| Compound | Case | Theory | Remark | Result |
|---|---|---|---|---|
| a-Si3N4 with 4.3 NH2/nm² and 4.3 NH/nm² | reaction N-H* + Hf(MeCp)2Me(OMe) → N-Hf(MeCp)2(OMe)* + CH4 (Hf(MeCp)2Me(OMe) = methoxo(methyl)bis(methylcyclopentadienyl)hafnium) at a full inhibitor layer of acetylacetone (enol) (bound by Hacac + NH2* → C5H7O2* + NH3; 3.4 per nm²), lateral cell area 1.16 nm², under 10 Pa of gas | transition-state theory on rev-vdW-DF2//r2SCAN+rVV10 | not checked against measurements; from a constrained structure, not a true saddle; its edge-sharing tetrahedra may be unusually reactive; one patch of a glass that a learned potential made; the final products' energy is unknown; the slab has a lower form; with estimated vibrations | lg(r_net / s⁻¹) per site, competing pathways excluded, T = 150 °C -90.1; lg(r_net / s⁻¹) per site, competing pathways excluded, T = 250 °C -73.8; lg(r_net / s⁻¹) per site, competing pathways excluded, T = 350 °C -62.7 |
| methylated amorphous SiO2 as a model for SiOCH, with 2.8 Si–CH3 nm⁻² and 1.4 OH nm⁻² | reaction Ru(tmm)(CO)3 → Ru(tmm)(CO)2* + CO (Ru(tmm)(CO)3 = tricarbonyl(trimethylenemethane)ruthenium) at a full inhibitor layer of HCOOH (bound by HCOOH + OH* → CHO2* + H2O; 1.4 per nm²), lateral cell area 1.45 nm², under 10 Pa of gas | transition-state theory on optB88-vdW//r2SCAN+rVV10 | not checked against measurements; an unconfirmed saddle; one patch of a glass that a learned potential made; the slab may have a lower form; with estimated vibrations | lg(r_net / s⁻¹) per site, competing pathways excluded, T = 150 °C -13.4; lg(r_net / s⁻¹) per site, competing pathways excluded, T = 250 °C -11.0; lg(r_net / s⁻¹) per site, competing pathways excluded, T = 350 °C -9.3 |
| H-passivated Si(110) with a single H bonded to every outermost Si atom | reaction BuSH → SBu* + H* (by S-H scission, opening one of the surface's Si-Si bonds; BuSH = butanethiol), lateral cell area 1.25 nm², under 10 Pa of gas | transition-state theory on HSE06-D3(BJ)//r2SCAN+rVV10 | r2SCAN+rVV10 missed its lab check on sticking probabilities; the product can fall back, so it assumes a further step that takes 1 s | lg(r_net / s⁻¹) per site, competing pathways excluded, T = 150 °C -15.1; lg(r_net / s⁻¹) per site, competing pathways excluded, T = 250 °C -12.4; lg(r_net / s⁻¹) per site, competing pathways excluded, T = 350 °C -11.5; lg(r_net / s⁻¹) per site, competing pathways excluded, T = 450 °C -11.7 |
| a-HfO2 with a surface OH coverage of 6.7 per nm² | reaction O-H* + AlMe2(OiPr) → O-AlMe(OiPr)* + CH4 (AlMe2(OiPr) = isopropoxodimethylaluminium), lateral cell area 1.19 nm², under 10 Pa of gas | transition-state theory on optB88-vdW//r2SCAN+rVV10 | r2SCAN+rVV10 missed its lab check on sticking probabilities; includes a rearrangement of the surface; one patch of a glass that a learned potential made; with estimated vibrations | lg(r_net / s⁻¹) per site, competing pathways excluded, T = 150 °C 2.6; lg(r_net / s⁻¹) per site, competing pathways excluded, T = 250 °C 4.1; lg(r_net / s⁻¹) per site, competing pathways excluded, T = 350 °C 4.3; lg(r_net / s⁻¹) per site, competing pathways excluded, T = 450 °C 4.3 |
| W(110) (clean surface) | reaction [C2H5S]* + Hf(NMe2)4 → NMe2* + [C2H5S]Hf(NMe2)3 (Hf(NMe2)4 = tetrakis(dimethylamido)hafnium) at a full inhibitor layer of ethanethiol (bound by EtSH → C2H5S* + ½ H2; 6.1 per nm²), lateral cell area 1.48 nm², under 10 Pa of gas | transition-state theory on r2SCAN+rVV10 | not checked against measurements; from a constrained structure, not a true saddle; the final products' energy is unknown; with estimated vibrations | lg(r_net / s⁻¹) per site, competing pathways excluded, T = 150 °C -56.9; lg(r_net / s⁻¹) per site, competing pathways excluded, T = 250 °C -47.4; lg(r_net / s⁻¹) per site, competing pathways excluded, T = 350 °C -40.8 |
| bare (100) face of TiN | reaction [C6H5N]H* + Mo(NtBu)2(NMe2)2 → [C6H5N]Mo(NtBu)2(NMe2)* + HNMe2 (Mo(NtBu)2(NMe2)2 = bis(tert-butylimido)bis(dimethylamido)molybdenum) at a full inhibitor layer of aniline (bound by aniline → C6H6N* + ½ H2; 4.5 per nm²), less one molecule per cell,, lateral cell area 1.78 nm², under 10 Pa of gas | transition-state theory on optB88-vdW//r2SCAN+rVV10 | not checked against measurements; an unconfirmed saddle; with estimated vibrations | lg(r_net / s⁻¹) per site, competing pathways excluded, T = 150 °C -18.7; lg(r_net / s⁻¹) per site, competing pathways excluded, T = 250 °C -15.7; lg(r_net / s⁻¹) per site, competing pathways excluded, T = 350 °C -13.6 |
| a-TiO2 with a surface OH coverage of 4.1 per nm² | reaction O-H* + MoO2Cl2 → O-MoO2Cl* + HCl at a full inhibitor layer of acetylacetone (enol) (bound by Hacac + OH* → C5H7O2* + H2O; 2.0 per nm²), less one molecule per cell,, lateral cell area 1.46 nm², under 10 Pa of gas | transition-state theory on rev-vdW-DF2//r2SCAN+rVV10 | not checked against measurements; from a constrained structure, not a true saddle; one patch of a glass that a learned potential made; with estimated vibrations | lg(r_net / s⁻¹) per site, competing pathways excluded, T = 250 °C 1.6; lg(r_net / s⁻¹) per site, competing pathways excluded, T = 400 °C 1.1; lg(r_net / s⁻¹) per site, competing pathways excluded, T = 550 °C 0.8 |
| Mo(CO)6-treated amorphous Ta2O5 (4.7 OH/nm², Mo(CO)5 adsorbed, CO released) | reaction Mo(CO)5* + H2 → Mo(CO)5(H2) (which leaves the surface), lateral cell area 1.27 nm², under 10 Pa of gas | transition-state theory on rev-vdW-DF2//r2SCAN+rVV10 | not checked against measurements; one patch of a glass that a learned potential made; the slab has a lower form | lg(r_net / s⁻¹) per site, competing pathways excluded, T = 150 °C -3.0; lg(r_net / s⁻¹) per site, competing pathways excluded, T = 250 °C -1.4; lg(r_net / s⁻¹) per site, competing pathways excluded, T = 350 °C -0.4; lg(r_net / s⁻¹) per site, competing pathways excluded, T = 450 °C 0.4 |
| Mo(110) (clean surface) | reaction SiH2(NEt2)2 → C8H21N2Si* + H* (by C-H scission; SiH2(NEt2)2 = bis(diethylamino)silane) at a full inhibitor layer of butanethiol (bound by BuSH → C4H9S* + ½ H2; 5.9 per nm²), lateral cell area 1.54 nm², under 10 Pa of gas | transition-state theory on rev-vdW-DF2//r2SCAN+rVV10 | not checked against measurements; from a constrained structure, not a true saddle; the final products' energy is unknown; with estimated vibrations | lg(r_net / s⁻¹) per site, competing pathways excluded, T = 150 °C -58.7; lg(r_net / s⁻¹) per site, competing pathways excluded, T = 250 °C -48.1; lg(r_net / s⁻¹) per site, competing pathways excluded, T = 350 °C -40.9 |
| bare Ru(0001) | reaction SiMe2(nOct)(NMe2) → C12H28NSi* + H* (by C-H scission; SiMe2(nOct)(NMe2) = (dimethylamino)dimethyl(octyl)silane), 1.57 nm² cell, gas at 10 Pa | transition-state theory on r2SCAN+rVV10 | this method missed its lab check on sticking probabilities; assumes that the H is carried off; crowded by its periodic images | lg(r_net / s⁻¹) per site, competing pathways excluded, T = 150 °C 4.2; lg(r_net / s⁻¹) per site, competing pathways excluded, T = 250 °C 4.2; lg(r_net / s⁻¹) per site, competing pathways excluded, T = 350 °C 4.2; lg(r_net / s⁻¹) per site, competing pathways excluded, T = 450 °C 4.1 |
| Cu(111) (clean surface) | reaction Hf(NMe2)4 → Hf(NMe2)3* + NMe2* (Hf(NMe2)4 = tetrakis(dimethylamido)hafnium) at a full inhibitor layer of hexanethiol (bound by HexSH → C6H13S* + ½ H2; 6.1 per nm²), lateral cell area 1.48 nm², under 10 Pa of gas | transition-state theory on rev-vdW-DF2//r2SCAN+rVV10 | not checked against measurements; a surface atom is drawn up, over an unknown barrier; from a constrained structure, not a true saddle; its electronic state is in doubt; the final products' energy is unknown; with estimated vibrations | lg(r_net / s⁻¹) per site, competing pathways excluded, T = 150 °C -46.0; lg(r_net / s⁻¹) per site, competing pathways excluded, T = 250 °C -38.3; lg(r_net / s⁻¹) per site, competing pathways excluded, T = 350 °C -33.0 |
| a-Al2O3 with a surface OH coverage of 7.2 per nm² | reaction [C5H7O2]* + Mo(PhEt)2 → [C5H7O2]Mo(PhEt)* + PhEt (Mo(PhEt)2 = bis(ethylbenzene)molybdenum) at a full inhibitor layer of acetylacetone (enol) (bound by Hacac + OH* → C5H7O2* + H2O; 3.6 per nm²), lateral cell area 1.11 nm², under 10 Pa of gas | transition-state theory on HSE06-D3(BJ)//r2SCAN+rVV10 | not checked against measurements; crowded by its periodic images; from a constrained structure, not a true saddle; one patch of a glass that a learned potential made; the slab has a lower form; the top may be a constrained point on the way into the layer; the true top may be higher; with estimated vibrations | lg(r_net / s⁻¹) per site, competing pathways excluded, T = 150 °C -25.7; lg(r_net / s⁻¹) per site, competing pathways excluded, T = 250 °C -21.2; lg(r_net / s⁻¹) per site, competing pathways excluded, T = 350 °C -18.2 |